Computed values

Compound, Space group, System, Theory, Result
chalcopyrite AgAlTe₂, -, "arsenic replacing silver, sublattice concentration 1/8", hybrid DFT (HSE06), length of lattice vector a 6.434 Å; lattice constant c 12.03 Å; mean dopant-site bond length (CN = 4) 2.784 Å; ΔV_atom/V_atom 0.962 %
monoclinic Y₆ZnTe₃S₂, C2/m, "selenium replacing sulfur, sublattice concentration 1/6", r2SCAN+SOC, density of electronic states g(E) within roughly 0.4 eV on either side of the Fermi level 0.390 states/eV per atom